When [Cr(C₂H₆NO)(H₂O)₄]²⁺ in aqueous solution (octahedral, quartet, ligand bound by 1 alcohol O and 1 amine N; ligand, in any protonation state: ethanolamine) is calculated with ωB97M-V/SMD//B3LYP-D4 with no outer waters, the intrinsic atomic orbital partial charge on chromium is 1.51 e, the intrinsic atomic orbital charge on the ethanolamine ligand is -0.24 e, the ⟨q_IAO⟩ of the H₂O ligands is 0.18 e, the IAO charge on the most positive H is 0.447 e and the spin population on Cr is 2.94.